Computed values

TiSiO4 (titanium orthosilicate) [Cmmm, No. 65], (010) facet, 6.4 Å film; rigid-ion Morse (force field); surface energy per unit area 1.53 J m-2
(001) B20 nickel monosilicide surface, 4.5 Å film; DFT-PBEsol; surface energy per unit area 1.20 J m-2